Calculated properties

At the RPBE//rev-vdW-DF2 level, the reaction Mo(N(CH3)2)* + H* → Mo* + HN(CH3)2* on Mo(111) (remark: this method puts whole depositions too far uphill) shows a reaction energy (each species adsorbed separately) of 0.71 eV.